Simulation summary

r2SCAN + spin-orbit coupling predicts that tetragonal VMn$_{4}$Ni$_{15}$ in P4/mmm has a magnetic anisotropy constant of -0.059 MJ/m³ and a magnetic anisotropy energy of -0.0059 meV per magnetic atom.
r2SCAN + spin-orbit coupling predicts that orthorhombic Mn$_{2}$Pd$_{7}$Cu$_{2}$ in Imm2 has a magnetic anisotropy constant of 0.21 MJ/m³ and a magnetic anisotropy energy of 0.11 meV per magnetic atom.